DFT results

Q: What does MACE-MPA-0 (machine-learned potential) give for NbZr [Fd-3m]?
A: The lowest optical-branch frequency at the BZ center (negative for an imaginary mode) is 54.42 1/cm.